Simulation summary

Within r2SCAN, Gd3YSbAs3 (Pm-3m) is found to have a ρ_calc of 7.06 g/cm^3, a ΔE vs. competing phases of 52 meV atom⁻¹, a cohesive energy (E_coh) of 5.03 eV atom⁻¹ and a density of states at the Fermi level of 0.07 per eV per atom.
Within r²SCAN, on the structure from HSEsol, CdAlGeN3 (Cc) is found to have a high-frequency dielectric constant calculated with r2SCAN of 5.26.